[HSE] Zn2CdMgTe4 [R3m]: ΔE_f = -0.70 eV per atom